Simulation summary

According to PET-OMat-S (machine-learned potential), LaPt3Ge [P4mm] has a cell volume per atom of 20 A^3/atom.

According to rev-vdW-DF2, C15H7Cl2N4O2 [P21/c] (at 2 GPa) has an electron effective mass of 0.74 m₀.

At the rev-vdW-DF2+SOC level, Re2Se3Te [P-6m2] (remark: doubtful) shows a magnetic moment per atom of 0.0 μB per atom.

At the GW (G0W0 from PBE) level, AlB5N6 [P3m1] (-3.6% biaxial strain in the (10-10) plane) shows a computed minimum direct band gap of 6.600 eV.